Calculated properties

TASK predicts that a 2D sheet of ordered Hf0.25Zr0.25Ti0.5Se2 (uniaxial strain of -0.5% in the sheet plane, transverse to the shortest primitive vector) has a VBM depth below vacuum of 5.64 eV.